sapphire (Al2O3), interstitial Au, ground-state structure at each charge state q
functional: DFT-HSE06
remark: a doubtful state; not checked against measurements
(+/-) thermodynamic transition level above the valence band edge: 5.77 eV
d(E_T − E_V)/dp, +1/-1 level: 7 meV/GPa
pressure coefficient of E_C − ε(+1/-1): 44 meV/GPa